DFT results

Ge$_2$Se$_3$ (R-3m, rhombohedral)
functional: rVV10
density of states within about 0.2 eV of the Fermi level: 0.533 states/eV per atom

BaCd$_2$MgPd$_2$ (P-3m1, trigonal), using the BaMgPd$_2$Zn$_2$ cell parameters
functional: DFT-HSE06
density of states within about 0.2 eV of the Fermi level: 0.335 states/eV per atom

BaO$_3$Ta (Pm-3m, cubic), using the BaScO$_3$ cell parameters
functional: LDA+SOC
density of states within about 0.2 eV of the Fermi level: 0.235 states/eV per atom

Si$_4$TiWZr$_2$ (Pm, monoclinic)
functional: HISS+SOC
density of states within about 0.2 eV of the Fermi level: 0.343 states/eV per atom

AlBaGe$_2$In (P3m1, trigonal)
functional: WC
density of states within about 0.2 eV of the Fermi level: 0.150 states/eV per atom

AgCdZn (P-6m2, hexagonal)
functional: AM05
density of states within about 0.2 eV of the Fermi level: 0.222 states/eV per atom
mean Fermi velocity: 11.90 10⁵ m/s

AuIr$_3$ (R-3m, rhombohedral)
functional: DFT-PBEsol
density of states within about 0.2 eV of the Fermi level: 0.906 states/eV per atom
mean Fermi velocity: 5.295 10⁵ m/s

AlHf$_2$In (I-4m2, tetragonal)
functional: DFT-PBEsol
density of states within about 0.2 eV of the Fermi level: 0.432 states/eV per atom
mean Fermi velocity: 3.579 10⁵ m/s
shear modulus (Hill average): 48.38 GPa
Young's modulus (Hill average): 126.9 GPa
elastic constant C11: 155.9 GPa
elastic constant C12: 138.1 GPa

Ag$_2$AuIn$_2$Sb (R-3m, rhombohedral)
functional: DFT-PBEsol
density of states within about 0.2 eV of the Fermi level: 0.349 states/eV per atom
Drude plasma energy (mean over directions): 6.034 eV
Drude plasma energy (in the basal plane): 6.078 eV
Drude plasma energy (along c): 5.944 eV
resistivity times mean free path, ρλ (mean over directions): 13.58 10⁻¹⁶ Ω m²
resistivity times mean free path, ρλ (in the basal plane): 13.24 10⁻¹⁶ Ω m²

PtAl2 (Pnnm), on the lattice of PtSi2
functional: DFT-PBEsol
density of states within about 0.2 eV of the Fermi level: 0.391 states/eV per atom

BNi$_2$ (I4/mcm, tetragonal), [001] axis strained by +2.4%, remaining dimensions unchanged
functional: HISS
density of states within about 0.2 eV of the Fermi level: 0.329 states/eV per atom
energy relative to the unstrained cell: 5.866 meV/atom
uniaxial stress, positive in tension: 9.111 GPa

GaPRu$_2$ (P4/mmm, tetragonal)
functional: rev-vdW-DF2
density of states within about 0.2 eV of the Fermi level: 0.210 states/eV per atom
mean Fermi velocity: 7.622 10⁵ m/s

Au$_2$BaIn$_2$ (I4/mmm, tetragonal)
functional: DFT-r2SCAN
density of states within about 0.2 eV of the Fermi level: 0.564 states/eV per atom

AuCdSn (F-43m, cubic)
functional: DFT-PBEsol
density of states within about 0.2 eV of the Fermi level: 0.308 states/eV per atom
mean Fermi velocity: 11.04 10⁵ m/s
Drude plasma energy (mean over directions): 6.707 eV
resistivity times mean free path, ρλ (mean over directions): 13.04 10⁻¹⁶ Ω m²

In$_2$Ni (Fm-3m, cubic), +2% biaxial (001) strain at constant perpendicular cell length
functional: DFT-HSE06
density of states within about 0.2 eV of the Fermi level: 0.362 states/eV per atom
mean Fermi velocity: 12.14 10⁵ m/s
energy relative to the unstrained cell: 10.32 meV/atom
mean in-plane stress, positive in tension: 3.879 GPa

InNSc$_2$Y (P4/mmm, tetragonal), +0.75% [110] uniaxial strain
functional: DFT (LDA)
density of states within about 0.2 eV of the Fermi level: 0.437 states/eV per atom
energy relative to the unstrained cell: 0.700 meV/atom
uniaxial stress, positive in tension: 1.711 GPa